Simulation summary

Crystal & Symmetry & System & Functional & Result \\
\hline
spinel Ni$_{2}$GeO$_{4}$ & - & -1% (001) biaxial strain & PET-OMat-S (machine-learned potential) & V/N 10 Å^3/atom \\
TiVGe & I4/mmm & -0.5% uniaxial strain along [100] & PBEsol & lowest zone-center optical phonon frequency (negative if imaginary) 131.7 1/cm \\
rhombohedral Au$_{2}$SiSb & R$\bar{3}$m, #166 & - & optB88-vdW & mean density of states in a window of roughly ±0.2 eV centred on E$_{F}$ 0.411 states/eV per atom; Fermi velocity averaged over the Fermi surface 10.37 10⁵ m/s \\
Ge7Si3 & R3m & - & HISS & V/N 22 Å^3/atom \\